Computed values

Compound, Symmetry, Theory, Result
Mg5V4O9, P-31m, hybrid DFT (HSE06), computed direct gap Eg^dir 3.13 eV
Rh₂SnTe, P2₁/c, r2SCAN+rVV10, crystal density 10.08 g cm⁻³; formation energy ΔEcp relative to the most competing phases 23 meV per atom; cohesive energy Ec 4.86 eV atom⁻¹; electronic density of states at the Fermi level N(EF) 0.40 per eV per atom